[PBEsol+SOC] CoFeRu4Sc6 in P4/mmm, no. 123, +3% axial strain in the [100] direction: average DOS within approximately ±0.4 eV of the Fermi level = 0.913 states/eV per atom, maximum site-projected spin moment = 1.810 Bohr magnetons, magnitude of the largest atomic orbital magnetic moment = 0.082 Bohr magnetons
[GW (G0W0@PBE)] Ga4Si3GeO14 in R-3m, no. 166: optical absorption threshold at 10 per micron = 5.555 eV, reflectance (589 nm) = 9.893 %, RI at 589 nm = 1.918, k at 589 nm = 0.000, RI at 193 nm = 2.243, k at 193 nm = 0.345
[r²SCANh] TGG (Ga5Tb3O12): net magnetic moment μ = 0.90 μB/atom
[r2SCAN] TiTa2Nb6 in P-31m: volume per atom = 17.9 Å^3/atom
[LAK] CdBiP in C2 (remark: doubtful: the gap is so narrow that the bands may be crossed or inverted): computed minimum direct band gap = 0.548 eV
[PBEsol] PbCu2O3 in Cmmm (remark: without LO-TO splitting): ω_max(Γ) = 584 cm^-1
[GAM] pyrite-type lead dioxide in Pa-3, no. 205, +3% axial strain in the [111] direction: elastic strain energy = 5.451 meV per atom, axial stress under uniaxial loading (tensile positive) = 4.429 GPa
[PET-MAD-S 1.6 (machine-learned potential)] CuRu2Ti3 in P4/mmm, no. 123, +1.6% axial strain in the [001] direction: elastic strain energy = 1.481 meV per atom, axial stress under uniaxial loading (tensile positive) = 2.066 GPa